First-principles data

Li₂HfS₃ (C2/c) by r2SCAN shifted to the HSE06 gap => n∞ 2.56, electronic dielectric constant 6.53, refractive index at a wavelength of 589 nm 2.76, optical anisotropy Δn in the long-wavelength limit 0.128, birefringence Δn at 589 nm 0.185, threshold energy for direct absorption of 1 per micrometer 2.90 eV
C₁₂H₁₀Na₂O₆P₂ (C2/c) by r2SCAN+rVV10 shifted to the HSE06 gap => n∞ 1.79, electronic dielectric constant 3.22, refractive index at a wavelength of 589 nm 1.86, optical anisotropy Δn in the long-wavelength limit 0.370, birefringence Δn at 589 nm 0.466, reciprocal dispersive power 15
LiInSnSe₄ (I4̄) by r2SCAN+rVV10 shifted to the HSE06 gap => n∞ 2.49, electronic dielectric constant 6.19, refractive index at a wavelength of 589 nm 2.75, optical anisotropy Δn in the long-wavelength limit 0.035, birefringence Δn at 589 nm 0.018, threshold energy for direct absorption of 1 per micrometer 2.37 eV
Ba₂Ga(OH)₇ (C2/c) by r2SCAN shifted to the HSE06 gap => n∞ 1.66, electronic dielectric constant 2.76, refractive index at a wavelength of 589 nm 1.68, optical anisotropy Δn in the long-wavelength limit 0.005, birefringence Δn at 589 nm 0.005, reciprocal dispersive power 58